Simulation summary

Task: estimate the rev-vdW-DF2 result for ZnCo4Cr3 in R-3m (remark: doubtful: it includes the strain energy of another functional's geometry).
Answer: E_form 0.1 eV per atom